Calculated properties

1. Ge5S2SeTe2 (I4mm): LAK effective mass of electrons 0.23 m0
2. Mn2Ga2S5 (P63/mmc): r2SCAN+rVV10 (remark: not the ground state) calculated density 3.788 g/cm^3, mean nearest-neighbor separation 2.344 angstrom, a-axis lattice constant 3.679 angstrom, c-axis length 30.65 angstrom, average distance from the Mn site to its 7 nearest neighbors 2.644 angstrom [expt.: Mn2Ga2S5 (trigonal, P-3m1): density 3.73 g/cm³]
3. Bi3InS6 (R-3m), R-3m site ordering, fraction of unlike pairs = 17%: rev-vdW-DF2 ΔEf -0.51 eV atom⁻¹
4. Nb5Ru (Cmmm), +1.5% shear deformation between [001] and [100]: DFT (LDA) theoretical energy gap 0.00 eV
5. Ga2Al2NP3 (P3m1): DFT (r2SCAN) ΘD (elastic) 502.5 K
6. GdZnAsO (P4/nmm): LC-ωPBE net magnetic moment μ 1.75 μB/atom
7. Nb10Ga7 (P-31m): DFT (r2SCAN) average DOS within approximately ±0.4 eV of the Fermi level 0.475 states/eV per atom, shear modulus (VRH average) 95.27 GPa, polycrystalline Young's modulus (Hill) 240.9 GPa, elastic stiffness constant C11 317.6 GPa, elastic stiffness constant C12 112.8 GPa, elastic stiffness constant C13 91.14 GPa
8. Sc4In2BN7 (I4mm): DFT-PBEsol average DOS within approximately ±0.4 eV of the Fermi level 0.280 states/eV per atom
9. CsKPH5 (Cm): hybrid DFT (HSE06) theoretical energy gap 3.40 eV
10. InGa3PAs3 (Pmm2): hybrid DFT (HSE06) theoretical direct band gap 1.199 eV
11. LaIrAs (I41md): MACE-MPA-0 (machine-learned potential) atomic volume 22.3 Å³/atom
12. Ba6Ni5O15 (R32): PET-OMat-S (machine-learned potential) atomic volume 14.4 Å³/atom
13. CsCdBiBr6 (P312): DFT-PBEsol lowest optical phonon frequency at Γ (imaginary shown as negative) 21.95 1/cm, average high-frequency dielectric constant 3.493, directionally averaged long-wavelength refractive index 1.869, birefringence (ne − no) -0.213
14. Zr2VCo2Cu (P1): r2SCAN+rVV10 ΔEf -0.15 eV atom⁻¹
15. MoRu6Co (Cmm2), -0.8% uniaxial strain along [010]: DFT-PBEsol theoretical energy gap 0.00 eV
16. C6H5AsO3 (P21/m), at 1 GPa: HSE06+D3 theoretical direct band gap 3.223 eV
17. SrO (strontium oxide) (P63/mmc), biaxially strained by +2% in the (11-20) plane: SCAN theoretical direct band gap 3.493 eV [expt.: unstrained SrO (NaCl structure, Fm-3m): smallest direct gap 5.79 eV (2 K, at X)]
18. La2FeRhGe4 (Amm2), biaxially strained by +0.75% in the (010) plane: DFT-PBEsol (remark: doubtful: the average over energy may be far from the value at the Fermi level itself, and can even change the other way) average DOS within approximately ±0.2 eV of the Fermi level 0.494 states/eV per atom
19. Ti7Rh6 (R-3m): DFT (r2SCAN) atomic volume 15.4 Å³/atom
20. Mn2IrO4 (Imma), Imma order with 62% unlike pairs: BLYP (remark: not the ground state; doubtful: it includes the strain energy of another functional's geometry) total energy with respect to the Cmmm-ordered phase 83.51 meV per atom
21. Ca4Sn2S3O5 (Pm): DFT-PBEsol effective mass of electrons 0.31 m0
22. In6N2P3Sb (Pm), biaxially strained by +1% in the (010) plane: DFT (r2SCAN) average DOS within approximately ±0.4 eV of the Fermi level 0.094 states/eV per atom, strain energy per atom 1.627 meV per atom, average in-plane normal stress (+ tensile, − compressive) 1.289 GPa
23. Ba2Bi2O5 (Ima2), biaxially strained by -4.5% in the (001) plane: DD-r2SCANH theoretical energy gap 2.72 eV
24. Hf5Au3 (P4/mmm): DFT (LDA) average DOS within approximately ±0.2 eV of the Fermi level 0.725 states/eV per atom